Simulation summary

1. triclinic Ca₄Cd (P1̄): HISS cell volume per atom 39 Å3/atom
2. tetragonal Cu₂InGaS₄ (I4̄), -0.75% [110] uniaxial strain: LDA cell volume per atom 19 Å3/atom